With r2SCAN+rVV10, we obtain for the (100) facet of YLaTe3 [Fddd] a surface energy of 0.45 J/m2.